According to DFT (r2SCAN), an isolated Ru impurity in cubic ordered W0.25Mo0.75 (Fm-3m, No. 225) has an E_sol(Ru_W) of 0.66 eV, a solution energy of Ru on the W site at saturation of 0.72 eV, a volume change per Ru atom substituting for W of -2.0 Å³ and a Ru_W–vacancy binding energy of 0.38 eV.